Relaxed structures from a DFT study of these cases:
- a Ge dangling bond (backed by two Si and one Ge) with added OH near the interface of SiO2 on relaxed Si0.5Ge0.5(001)
- a Ge dangling bond (backed by two Si and one Ge) near the interface of SiO2 on relaxed Si0.5Ge0.5(001)

They can include metastable forms and reference structures, such as a clean host or a free molecule. Learned potentials proposed many of the starting structures, and made any amorphous part.

A periodic cell (Ge47H4O73Si89, charge -1, net moment 1 μB), relaxed in HSE06:
213
Lattice="11.1006 0 0 0 11.1006 0 0.0499 0.6202 30.3851" pbc="T T T"
O 10.459 5.541 0.171
O 10.971 0.323 0.376
O 3.314 10.522 0.425
Ge 6.543 1.063 0.47
O 5.567 9.225 0.465
Ge 1.686 7.356 0.63
Si 1.008 1.415 0.784
Si 4.747 4.793 0.798
Si 6.662 6.302 0.836
Si 9.554 4.428 0.936
Si 9.898 10.292 0.883
Si 2.723 0.188 1.786
Si 5.94 8.322 1.792
Ge 5.757 2.926 1.911
Si 2.889 5.749 1.946
Ge 0.062 8.575 2.016
Si 8.201 0.243 2.05
Ge 11.04 3.006 2.107
Si 8.239 5.608 2.387
Ge 4.183 1.555 3.196
Si 1.496 4.357 3.339
Ge 4.268 7.214 3.27
Si 7.058 9.773 3.346
Ge 9.727 7.157 3.429
Si 1.518 9.9 3.358
Ge 9.634 1.561 3.473
Si 6.925 4.181 3.61
Ge 5.551 11.177 4.633
Ge 0.053 0.141 4.747
Si 2.832 2.932 4.684
Ge 0.064 5.694 4.746
Si 2.875 8.546 4.73
Ge 5.535 5.709 4.786
Si 8.382 8.522 4.83
Si 8.358 2.925 4.936
Ge 1.472 1.562 6.123
Si 4.129 4.314 6.132
Ge 1.488 7.118 6.112
Si 4.185 9.896 6.135
Ge 6.955 1.452 6.151
Si 9.753 4.343 6.183
Ge 7.004 7.091 6.167
Si 9.751 9.886 6.168
Ge 5.573 2.95 7.503
Ge 0.066 2.968 7.532
Si 2.786 5.673 7.519
Si 8.366 5.684 7.546
Ge 0.065 8.518 7.532
Ge 5.59 8.539 7.524
Si 2.818 11.239 7.518
Si 8.358 11.205 7.544
Ge 9.726 1.544 8.899
Ge 4.16 1.554 8.918
Si 1.445 4.331 8.928
Si 7.002 4.305 8.904
Ge 4.162 7.099 8.883
Ge 9.718 7.107 8.919
Si 1.47 9.882 8.923
Si 6.997 9.875 8.93
Si 2.81 2.978 10.296
Si 8.373 2.954 10.283
Ge 5.573 5.68 10.27
Ge 11.112 5.667 10.303
Si 2.817 8.501 10.296
Si 8.336 8.514 10.294
Ge 0.046 11.24 10.307
Ge 5.595 11.252 10.308
Si 9.696 9.872 11.65
Ge 1.461 1.586 11.705
Ge 7.02 1.578 11.702
Si 4.16 4.338 11.673
Si 9.703 4.303 11.693
Ge 1.446 7.069 11.674
Ge 6.971 7.098 11.68
Si 4.182 9.873 11.666
Si 8.32 5.662 13.04
Ge 11.078 8.476 12.996
Si 2.853 11.25 13.037
Ge 0.036 2.999 13.117
Ge 5.61 3.044 13.061
Si 2.778 5.638 13.083
Ge 5.545 8.502 13.087
Si 8.38 11.236 13.061
Si 1.395 9.877 14.275
Ge 4.262 1.575 14.422
Ge 9.711 7.004 14.417
Si 7.035 9.843 14.413
Ge 9.707 1.572 14.476
Si 6.941 4.439 14.516
Ge 4.067 7.091 14.466
Si 1.454 4.319 14.566
Si 2.616 8.517 15.736
Si 8.32 3.023 15.809
Si 8.386 8.467 15.769
Ge 0.083 11.212 15.768
Ge 5.716 11.236 15.807
Si 2.82 2.858 15.882
Ge 5.505 5.832 15.948
Ge 0.054 5.743 15.966
Ge 3.747 10.255 16.858
Si 2.01 0.843 16.963
Si 10.187 9.415 16.961
Si 0.823 7.759 17.103
Si 7.119 1.56 17.159
Si 4.197 4.26 17.226
Si 6.939 7.316 17.239
Ge 9.819 4.153 17.319
H 10.802 3.085 17.82
O 8.315 0.93 18.121
O 7.629 6.198 18.187
O 3.233 5.058 18.34
O 6.35 8.449 18.286
H 3.931 9.882 18.324
Si 5.467 2.642 18.385
O 9.792 9.871 18.501
O 1.817 0.739 18.624
O 4.301 1.568 18.812
O 1.039 7.656 18.756
Si 8.785 5.464 19.033
Si 8.882 10.994 19.22
Si 2.866 1.552 19.55
O 0.836 5.189 19.516
O 2.183 2.997 19.617
Si 2.317 4.576 19.587
O 9.805 6.614 19.571
O 6.151 3.124 19.772
Si 0.297 6.686 19.817
Si 6.519 9.061 19.774
O 7.576 10.273 19.857
O 9.791 0.659 20.34
O 8.076 4.793 20.333
O 5.08 9.598 20.319
Si 6.642 4.227 20.821
O 7.002 7.909 20.821
O 5.503 5.372 20.883
O 3.144 1.03 21.037
O 2.926 5.002 21.008
O 3.84 7.416 21.091
O 0.593 7.12 21.338
Si 4.136 5.894 21.547
Si 4.29 8.896 21.554
Si 10.392 11.41 21.811
O 3.014 9.742 22.033
O 0.898 11.413 22.007
O 9.907 9.902 22.068
O 6.818 3.488 22.229
Si 2.491 11.269 22.224
Si 6.793 7.898 22.427
O 5.396 8.681 22.739
O 9.778 1.295 22.92
Si 0.462 6.874 22.926
O 6.782 6.4 23.007
O 4.134 5.76 23.154
O 7.986 8.607 23.18
O 10.909 5.442 23.279
Si 9.485 9.083 23.378
O 1.898 6.999 23.631
O 10.586 7.952 23.6
O 3.006 0.67 23.67
Si 6.472 3.04 23.731
O 5.077 2.251 23.802
O 7.586 1.989 24.21
Si 9.191 1.96 24.266
O 9.744 3.448 24.332
Si 3.138 6.259 24.332
Si 7.077 5.875 24.514
O 6.466 4.381 24.649
Si 10.039 4.991 24.568
Si 4.019 1.421 24.692
O 8.67 5.83 24.696
O 9.374 9.963 24.688
O 2.698 4.987 25.195
O 3.868 7.317 25.292
O 9.608 1.211 25.63
O 3.177 2.473 25.559
O 6.442 6.922 25.572
O 4.762 11.531 25.745
O 10.857 5.203 25.931
O 0.486 10.615 25.926
Si 9.979 10.77 25.909
Si 3.16 3.9 26.289
Si 5.121 7.547 26.28
O 5.178 9.119 26.613
O 4.57 4.287 26.965
O 2.811 10.373 26.986
Si 4.421 10.512 26.97
O 9.389 10.177 27.284
Si 1.341 10.931 27.266
O 1.244 1.408 27.536
O 2.13 3.846 27.495
Si 10.608 5.103 27.523
O 4.929 6.772 27.694
O 9.111 5.623 27.856
O 10.78 3.563 28.036
Si 1.124 2.845 28.239
Si 5.148 5.211 28.157
O 0.601 6.062 28.241
O 6.703 4.803 28.256
O 0.616 10.19 28.505
O 4.85 10.983 28.474
Si 10.166 9.692 28.625
O 10.258 8.104 28.803
Si 7.98 5.451 29.001
H 4.128 8.226 29.009
O 3.616 8.924 29.435
Si 0.209 7.052 29.476
O 4.429 5.062 29.586
O 7.443 6.83 29.702
O 1.558 2.732 29.777
H 7.639 2.327 29.892
Si 4.399 10.296 29.906
O 9.36 10.307 29.864
O 8.6 4.48 30.145

A periodic cell (Ge47H4O73Si89, charge -2), relaxed in HSE06:
213
Lattice="11.1006 0 0 0 11.1006 0 0.0499 0.6202 30.3851" pbc="T T T"
O 10.37 5.533 0.199
O 10.978 0.312 0.407
O 3.4 10.709 0.354
Ge 6.572 1.07 0.471
O 5.556 9.312 0.506
Ge 1.79 7.414 0.588
Si 0.993 1.433 0.79
Si 4.694 4.793 0.798
Si 6.601 6.309 0.831
Si 9.918 10.258 0.888
Si 9.493 4.418 0.964
Si 2.743 0.222 1.75
Si 5.89 8.334 1.774
Ge 5.745 2.928 1.901
Si 2.801 5.718 1.931
Ge 0.09 8.511 1.97
Si 8.201 0.202 2.053
Ge 11.003 3.001 2.123
Si 8.182 5.622 2.399
Ge 4.179 1.558 3.202
Ge 4.224 7.172 3.241
Si 7.038 9.745 3.35
Si 1.518 9.883 3.305
Si 1.48 4.325 3.357
Ge 9.718 7.156 3.405
Ge 9.615 1.535 3.476
Si 6.899 4.172 3.619
Ge 5.539 11.165 4.63
Ge 0.056 0.115 4.724
Si 2.816 2.91 4.698
Ge 0.038 5.68 4.736
Si 2.861 8.533 4.703
Ge 5.502 5.7 4.782
Si 8.373 8.501 4.826
Si 8.341 2.911 4.932
Ge 1.459 1.532 6.123
Si 4.11 4.302 6.137
Ge 1.47 7.109 6.095
Si 4.168 9.877 6.123
Ge 6.939 1.44 6.151
Si 9.738 4.331 6.179
Ge 6.988 7.071 6.159
Si 9.742 9.873 6.157
Ge 5.558 2.938 7.503
Ge 0.056 2.953 7.524
Si 2.766 5.667 7.514
Si 8.349 5.669 7.543
Ge 0.053 8.505 7.525
Ge 5.578 8.527 7.514
Si 2.807 11.215 7.519
Si 8.35 11.193 7.538
Ge 4.146 1.54 8.914
Ge 9.715 1.535 8.895
Si 1.43 4.32 8.923
Si 6.988 4.293 8.905
Ge 4.148 7.091 8.877
Ge 9.704 7.095 8.912
Si 1.457 9.865 8.924
Si 6.985 9.863 8.923
Si 8.363 2.945 10.283
Si 2.798 2.969 10.292
Ge 5.559 5.673 10.266
Ge 11.099 5.657 10.298
Si 2.808 8.489 10.297
Si 8.325 8.505 10.289
Ge 0.035 11.231 10.304
Ge 5.585 11.242 10.304
Si 9.684 9.864 11.646
Ge 1.452 1.577 11.704
Ge 7.01 1.569 11.699
Si 4.148 4.329 11.67
Si 9.693 4.296 11.692
Ge 1.435 7.057 11.672
Ge 6.96 7.09 11.677
Si 4.172 9.865 11.666
Si 8.312 5.658 13.039
Ge 11.069 8.47 12.992
Si 2.845 11.243 13.038
Ge 0.029 2.993 13.116
Ge 5.601 3.038 13.058
Si 2.769 5.63 13.082
Ge 5.538 8.498 13.088
Si 8.371 11.229 13.059
Si 1.385 9.87 14.275
Ge 4.255 1.572 14.423
Ge 9.704 7.003 14.416
Si 7.027 9.842 14.414
Ge 9.699 1.566 14.473
Si 6.933 4.434 14.512
Ge 4.058 7.085 14.465
Si 1.446 4.315 14.566
Si 2.606 8.511 15.737
Si 8.313 3.02 15.804
Si 8.384 8.47 15.769
Ge 0.077 11.208 15.768
Ge 5.713 11.237 15.813
Si 2.815 2.858 15.884
Ge 5.502 5.831 15.945
Ge 0.047 5.743 15.966
Ge 3.739 10.252 16.854
Si 2.005 0.843 16.961
Si 10.182 9.417 16.971
Si 0.816 7.756 17.112
Si 7.12 1.563 17.165
Si 4.198 4.261 17.225
Si 6.934 7.322 17.232
Ge 9.81 4.154 17.313
H 10.789 3.084 17.819
O 8.319 0.94 18.13
O 7.63 6.214 18.185
O 3.24 5.064 18.34
O 6.34 8.461 18.271
H 3.916 9.879 18.32
Si 5.467 2.644 18.387
O 9.791 9.88 18.511
O 1.815 0.74 18.622
O 4.302 1.558 18.787
O 1.034 7.648 18.765
Si 8.778 5.465 19.028
Si 8.879 11.002 19.233
Si 2.874 1.548 19.541
O 0.839 5.175 19.502
O 2.202 2.997 19.608
Si 2.325 4.576 19.585
O 9.806 6.602 19.577
O 6.122 3.127 19.788
Si 0.299 6.668 19.823
Si 6.505 9.069 19.762
O 7.566 10.279 19.852
O 8.062 4.788 20.317
O 5.065 9.607 20.302
O 9.778 0.668 20.359
Si 6.63 4.236 20.827
O 6.984 7.911 20.799
O 5.496 5.385 20.884
O 3.167 1.029 21.024
O 2.925 5.006 21.008
O 3.824 7.425 21.07
O 0.603 7.075 21.347
Si 4.128 5.91 21.548
Si 4.274 8.904 21.54
Si 10.401 11.433 21.83
O 2.994 9.75 22.012
O 0.91 11.477 21.999
O 9.973 9.908 22.078
O 6.827 3.51 22.235
Si 2.5 11.287 22.22
Si 6.79 7.919 22.411
O 5.384 8.688 22.718
O 9.766 1.302 22.941
Si 0.463 6.839 22.939
O 6.815 6.425 22.992
O 7.978 8.678 23.12
O 4.134 5.793 23.152
O 10.929 5.404 23.308
Si 9.494 9.08 23.364
O 1.891 6.998 23.649
O 10.546 7.902 23.57
O 3.033 0.676 23.655
Si 6.467 3.076 23.743
O 5.072 2.289 23.791
O 7.591 2.041 24.231
Si 9.193 1.962 24.305
O 9.795 3.429 24.415
Si 3.151 6.282 24.352
Si 7.081 5.909 24.513
O 6.441 4.426 24.644
Si 10.054 4.987 24.611
Si 4.041 1.426 24.692
O 8.672 5.811 24.688
O 9.404 9.927 24.692
O 2.736 4.995 25.205
O 3.881 7.358 25.284
O 3.165 2.462 25.548
O 6.459 6.988 25.534
O 9.581 1.168 25.645
O 4.828 11.545 25.702
O 0.514 10.621 25.911
Si 10.004 10.737 25.917
O 10.854 5.267 25.97
Si 3.156 3.883 26.297
Si 5.134 7.585 26.289
O 5.212 9.16 26.594
O 2.865 10.526 26.95
O 4.562 4.219 26.995
Si 4.488 10.566 26.984
O 9.429 10.119 27.281
Si 1.366 10.959 27.257
O 1.166 1.426 27.54
O 2.09 3.843 27.471
Si 10.593 5.137 27.567
O 4.957 6.721 27.632
O 9.087 5.642 27.878
O 10.738 3.578 28.033
Si 1.08 2.862 28.238
Si 5.145 5.193 28.151
O 6.698 4.77 28.26
O 0.592 6.042 28.325
O 5.009 11.198 28.404
O 0.663 10.173 28.48
Si 10.215 9.667 28.633
O 10.295 8.093 28.857
Si 7.955 5.44 29.017
O 3.866 9.205 29.095
O 4.421 5.056 29.581
Si 0.228 7.036 29.584
H 3.209 8.718 29.641
O 7.4 6.813 29.713
O 1.515 2.758 29.776
O 9.394 10.325 29.843
Si 4.518 10.493 29.834
H 7.686 2.322 29.913
O 8.555 4.46 30.164
